DFT results

Task: estimate the r²SCAN result for an O atom (bonded to 3 In; 3.18 Å from the defect) at interstitial H (charge +1; as a hydroxyl; nearest metals Zn at 2.5 Å, In at 2.7 Å, In at 2.8 Å, In at 2.8 Å and In at 3.4 Å) in a-InGaZnO (In:Ga:Zn = 10:1:1) (remark: not checked against measurements; a learned potential made the glass; without the cell's charged background, about 0.2 eV higher per unit of positive charge; with the core hole its sign may differ).
Answer: initial-state O 1s binding-energy shift (relative to its element's mean in the defect-free film) -0.46 eV and initial-state O 1s binding-energy shift (relative to the same atom without the defect) 0.13 eV

Q: What does LDA give for layered hexagonal (held flat) Al0.67Sc0.33N with C on 2.08% of the anion sites and O on 2.08% of the anion sites (relaxed lattice parameters and positions (zero stress), one Al32Sc16CN46O SQS, no configurational averaging) (remark: not checked against measurements)?
A: The energy relative to the wurtzite phase is 37.4 meV per formula unit.

Q: What does PBEsol (partly with r²SCAN force constants) + T-matrix and Boltzmann transport give for Cr on Zn's site in wurtzite ZnO (P63mc) (charge +2, 2 unpaired electrons, no free-carrier scattering, 1e20 defects/cm³) (remark: the same calculation in r2SCAN missed its lab check on dopants that give free carriers; leaves out scattering by the defect's spin or reorientation)?
A: The mean phonon-defect scattering rate from the mass change alone (1.5 THz) is 0.042 ns⁻¹, the mean phonon-defect scattering rate from the mass change alone (2 THz) is 0.15 ns⁻¹, the mean phonon-defect scattering rate from the mass change alone (3 THz) is 2.0 ns⁻¹ and the mean phonon-defect scattering rate from the mass change alone (4 THz) is 3.9 ns⁻¹.

Q: What does RPBE give for W substituting for Al at the Σ5 (310)[001] symmetric tilt grain boundary in θ-CuAl2 (one solute atom per 0.91 nm²) (remark: not checked against measurements)?
A: The Rice-Wang change in the work of separation per solute atom (negative if embrittling) (solute at its most stable site on either fracture surface) is 0.25 eV.

Task: estimate the PBEsol on HSE06 geometries result for O on P's site next to Si on Ga's site in zinc-blende GaP (F-43m) (charge -1, spin 1/2, about C1 symmetry, nucleus: Ga with 3 P at 2.42 to 2.57 Å and 1 Ga at 2.81 Å, with the most spin) (remark: this charge is never the stable one; the isotropic part lacks core polarization).
Answer: isotropic ⁶⁹Ga hyperfine coupling a 1958 MHz and axial ⁶⁹Ga hyperfine coupling b (A∥ = a + 2b) 10.2 MHz

Q: What does r²SCAN+rVV10 give for a polar Pca2_1 ZrO2(111) slab between the (0001) faces of two ruthenium electrodes shorted together (6 cation planes thick, hcp Ru strained to fit the film, abrupt single-domain model, polarization counted from cubic fluorite, with 1 O removed for each outermost cation at its top interface) (remark: not checked against measurements)?
A: The difference between the polarities in the two interfaces' mean electron barrier (polarized up minus down) is -0.26 eV, the energy difference between the polarities (polarized up minus down) is 0.27 J/m² and the voltage on the top electrode that makes both polarities equally stable (to first order) is -0.42 V.

Q: What does harmonic transition-state theory on RPBE//rev-vdW-DF2 give for the bond scission of adsorbed CH3CH(CH3)O that gives CH3C(CH3)O* and H* on cobalt (0001)?
A: The log10 of the forward rate constant in s⁻¹ (200 °C) is 2.7, the log10 of the forward rate constant in s⁻¹ (300 °C) is 4.5, the log10 of the forward rate constant in s⁻¹ (400 °C) is 5.8 and the log10 of the backward rate constant in s⁻¹ (300 °C, per site at unit coverages) is 8.6.

Q: What does LAK on r²SCAN geometries give for MgZnO2 (Pmc21) with Si on 6.25% of the Mg sites (1.3×10²¹ cm⁻³) (ordered alloy, periodic array of neutral dopants, at the undoped r2SCAN lattice, no spin-orbit coupling) (remark: not checked against measurements)?
A: The band velocity relative to the undoped band's (corrected for the array's band folding, at the Fermi surface) is 0.98, the spectral weight kept by the unfolded band (at the Fermi surface) is 91 %, the share of the band on Si (at the Fermi surface) is 1.4 % and the share of the band on the replaced atom before doping (at the Fermi surface) is 0.6 %.

Task: estimate the HSE06//r²SCAN+rVV10 result for initially bare InP(110), after adsorbing 16.3 Br per nm² (1.47 nm² cell) (remark: a lower structure may exist; a rebuilt layer, which a real surface needn't reach; r2SCAN+rVV10 missed its lab check on level shifts).
Answer: shift of the vacuum level from the unmodified surface (against the potential deep in the slab) 1.55 eV

Task: estimate the PBEsol ΔSCF on r²SCAN geometries result for an O atom (bonded to 1 Al at 1.84 Å and 3 W at 2.10 to 2.21 Å; 3.3 Å from the defect's centre; 1.3 Å outside the electrode's outer plane) at an O vacancy (1.4 Å outside the electrode's outer plane) in a stack of amorphous Al2O3 between W(110) electrodes with 6.2 more O per nm² (remark: atoms' shifts narrowly missed their lab check; one small model of the interface; the stack has a lower, rebuilt form).
Answer: core-level O 1s binding-energy shift (relative to the same atom without the defect) 0.07 eV, initial-state part of the O 1s shift (relative to the same atom without the defect) 0.05 eV and final-state (screening) part of the O 1s shift (relative to the same atom without the defect) 0.02 eV

Q: What does DD-PBE0 give for As substituting for Si at the Σ3 (112)[1-10] symmetric tilt grain boundary in diamond-cubic Si (q = +1, 1 solute atom per 1.45 nm²) (remark: not checked against measurements; no finite-size charge correction)?
A: The segregation energy from a substitutional site in bulk Si (negative if bound) (most stable site) is -0.16 eV.

Q: What does r²SCAN give for B on Si's site next to C on Si's site in 3C-SiC (F-43m) (3C polytype, charge +1, Cs symmetry, local vibrational mode: the 2nd highest of 6, mostly of atoms other than the defect's C and B, in a phonon gap) (remark: the structure may be metastable in r2SCAN)?
A: The share of the mode's kinetic energy (on a C 1.63 Å from the defect's C, the higher in share of 2 such) is 0.33, the share of the mode's kinetic energy (on a C 1.63 Å from the defect's C, the lower in share of 2 such) is 0.32 and the share of the mode's kinetic energy (on the defect's C) is 0.03.